Calculations on InGa2Al3As5P [Cm] with r2SCAN (remark: doubtful: it includes the strain energy of another functional's geometry) yield an energy of mixing ΔE_mix (reference states: InGa2Al3P6 and InGa2Al3As6, both in space group Cm) of 1.907 meV per atom.
Calculations on InGa2Al3As2P4 [P1, #1] with r2SCAN (remark: doubtful: it includes the strain energy of another functional's geometry) yield an energy of mixing ΔE_mix (reference states: InGa2Al3P6 and InGa2Al3As6, both in space group Cm) of 5.174 meV per atom.